Simulation summary

We ran HSE06 (VASP, on a learned potential's structure) on Xe diffusing along the O-Si(IV)-O linkage in vitreous SiO2 (model A, around site 60, Si-O-Si bridging angles 133° and 140°) and found that its formation energy relative to the atom in crystalline Si is -7.09 eV and its energy change in the hop is 0.810 eV. When the insertion of AlH into H3Si-OH is calculated with CCSD(T) at the basis limit, the binding energy of the complex is 41.40 kJ/mol, the insertion barrier is 8.72 kJ/mol and the reaction energy is -169.24 kJ/mol. When the Σ = 11 (332) boundary in copper is calculated with LDA (CP2K, unrelaxed, minimal basis), the specific resistance is 0.1848 fΩ m². We ran PET-MAD (a learned potential) on O2 on Cu(1 ML)/Re(0001) with 1/2 ML O* and found that its O2 dissociation barrier is 0.00 eV and its O2 dissociative adsorption energy is -1.89 eV.